Calculated properties

Within r2SCAN+rVV10, 1T-HfSe₂ (-1% uniaxial strain along [11-20]) is found to have an average volume per atom of 25.0 Å³/atom. Within PBE, InY₆Li [P-6m2, no. 187] is found to have a compression modulus of 39 GPa. TiSnS₄ [I-4, no. 82] (-1.5% uniaxial strain along [001]) was studied in LDA, where its mean lateral strain ε_lat equals 0.797 %. Within PW91, rock-salt LiCl [Fm-3m] is found to have a CBM effective mass of 0.45 m_0.